Computed values

r2SCAN+rVV10//rev-vdW-DF2 run on reaction cymene* → cyclo[C(CH(CH3)2)CHCHC(CH2)CHCH]* + H* on Ru(0001), cymene: p-cymene (remark: the same calculation in rev-vdW-DF2 missed its lab check) finished: ETS − EIS, with the adsorbed reactant as initial state = 0.23 eV, transition-state energy relative to the gas-phase reactant = -3.02 eV
optB88-vdW//rev-vdW-DF2 run on CCHCHC(O)CHC* → CHCHC* + CCHCO* on Rh(111) (remark: the same calculation in rev-vdW-DF2 missed its lab check) finished: ETS − EIS, with the adsorbed reactant as initial state = 0.84 eV
rev-vdW-DF2 run on reaction Mo(CH3C(CH2)(CH3)N)((CH3)3CN)(N(CH3)2)2* → Mo((CH3)3CN)(N(CH3)2)2* + CH3C(CH2)(CH3)N* on Mo(321) (remark: this method missed its lab check) finished: ETS − EIS, with the adsorbed reactant as initial state = 0.88 eV
optB88-vdW//rev-vdW-DF2 run on the reaction AlH(hfac)* → Al(hfac)* + H* on Ir(111), hfac: hexafluoroacetylacetonate (remark: the same calculation in rev-vdW-DF2 missed its lab check; a bond is so stretched that an adsorbate may be little more than its pieces; the barrier may be far too high, as the path may not begin at the reactant's lowest pose) finished: ETS − EIS, with the adsorbed reactant as initial state = 0.50 eV
optB88-vdW//rev-vdW-DF2 run on BHCl2(a) → BCl2(a) + H(a) on the Ni(111) facet (remark: the same calculation in rev-vdW-DF2 missed its lab check) finished: ETS − EIS, with the adsorbed reactant as initial state = 0.23 eV, transition-state energy relative to the gas-phase reactant = -1.20 eV
rev-vdW-DF2 run on the reaction MoF6* → MoF5* + F* on Si-terminated hexagonal MoSi2(10-11) (remark: this method missed its lab check; the surface itself rearranges) finished: ETS − EIS, with the adsorbed reactant as initial state = 0.50 eV, transition-state energy relative to the gas-phase reactant = -1.32 eV
r2SCAN+rVV10//rev-vdW-DF2 run on N(CH3)2 ligand loss from Al(N(CH3)2)Br* to give AlBr* and N(CH3)2* on the Al-terminated (110) surface of Al3Ta (remark: the same calculation in rev-vdW-DF2 missed its lab check) finished: ETS − EIS, with the adsorbed reactant as initial state = 1.26 eV
optB88-vdW//rev-vdW-DF2 run on surface reaction Si3H8(ad) → SiH3SiH2(ad) + SiH3(ad) on Si-terminated CoSi2(111) after deposition of 16.1 Si atoms/nm², surface cell area 1.12 nm² (remark: the same calculation in rev-vdW-DF2 missed its lab check on clean surfaces' barriers) finished: ETS − EIS, with the adsorbed reactant as initial state = 1.03 eV, reverse activation barrier from the separately adsorbed products = 2.18 eV, transition-state energy relative to the gas-phase reactant = 0.45 eV, change in transition-state energy from the clean surface, with both energies relative to the gas = 0.19 eV